{"compound": "[TiCl5(H2O)]²⁻ dianion in the aqueous phase", "system": "octahedral, doublet", "method": "B3LYP-D4/C-PCM with no outer waters", "shortest Ti–Cl bond distance [Å]": 2.418, "Ti–Cl bond length (max) [Å]": 2.493, "Ti–OH₂ distance [Å]": 2.217}